Simulation summary

r²SCAN molecular dynamics run on single-layer WSe2, one impact of a neutral 50 eV Ar atom, incident along the normal, on a line that passes 1.12 Å from Se at the top and 1.16 Å from W 1.7 Å below the top, slab at 0 K (remark: one trajectory, not a mean) finished: maximum depth d_max of Ar below the topmost host atom (negative above it) = 1.16 Å, minimum over time of the distance from the projectile to the nearest Se atom = 1.56 Å, minimum over time of the distance from the projectile to the nearest W atom = 1.90 Å, maximum E_recoil over all Se atoms of the slab = 10.79 eV, maximum E_recoil over all W atoms of the slab = 5.56 eV
r²SCAN molecular dynamics run on Mo(110) surface with θ_O = 0.5 ML in threefold hollow sites and (2×1) order, one impact of a neutral 25 eV Ar atom, incident along the normal, on a line that passes 0.97 Å from Mo 0.1 Å below the top and 1.70 Å from Mo at the top, slab at 0 K (remark: one trajectory, not a mean) finished: maximum depth d_max of Ar below the topmost host atom (negative above it) = -0.88 Å, minimum over time of the distance from the projectile to the nearest Mo atom = 1.64 Å, minimum over time of the distance from the projectile to the nearest O atom = 2.50 Å, maximum E_recoil over all Mo atoms of the slab = 7.89 eV, maximum E_recoil over all O atoms of the slab = 0.39 eV
r²SCAN molecular dynamics run on Si(100)-(2×1), with one H on each dimer atom, after adding 5.1 HF per nm², one impact of a neutral 25 eV Ar atom, incident along the normal, aimed at a point 0.1 Å from the highest Si atom, on a line that passes 1.17 Å from H 1.0 Å above the top and 1.29 Å from H 0.5 Å above the top, slab at 0 K (remark: one trajectory, not a mean) finished: maximum depth d_max of Ar below the topmost host atom (negative above it) = -0.36 Å, minimum over time of the distance from the projectile to the nearest H atom = 2.05 Å, minimum over time of the distance from the projectile to the nearest Si atom = 1.55 Å, maximum E_recoil over all Si atoms of the slab = 13.04 eV, maximum E_recoil over all H atoms of the slab = 2.35 eV, maximum E_recoil over all F atoms of the slab = 0.46 eV
r²SCAN molecular dynamics run on amorphous Al2O3 with fluorine, reconstructed, one impact of a neutral 50 eV Ar atom, incident along the normal, on a line that passes 0.41 Å from Al 1.6 Å below the top and 1.94 Å from O 0.8 Å below the top, slab at 0 K (remark: one trajectory, not a mean; a learned potential made the glass) finished: maximum depth d_max of Ar below the topmost host atom (negative above it) = 1.19 Å, minimum over time of the distance from the projectile to the nearest Al atom = 1.37 Å, minimum over time of the distance from the projectile to the nearest F atom = 2.90 Å, minimum over time of the distance from the projectile to the nearest O atom = 1.82 Å, maximum E_recoil over all Al atoms of the slab = 19.85 eV, maximum E_recoil over all O atoms of the slab = 12.47 eV